Simulation summary

* an O vacancy with added 2 H near the interface of amorphous SiO2 on amorphous InGaZnO4 (model 2), 2.3 Å into the amorphous InGaZnO4 from interface 1: hybrid DFT (HSE06) (remark: one site in one model; the passivant doesn't stay bonded at the defect; the defect moves or rebonds away from this site; its depth differs with its charge) M_tot (spin) for charge state +4 0.00 Bohr magnetons
* Si DB backed by three C atoms near the 4H-SiC(11-20)/SiO2 interface, site 0.8 Å into 4H-SiC from slab interface 2: hybrid DFT (HSE06) (remark: one site in one model) M_tot (spin) for charge state -1 0.00 Bohr magnetons, length of the shortest bond formed by the Si atom, with C, charge state -1 1.931 Å, q_IAO(Si), charge state -1 0.31 e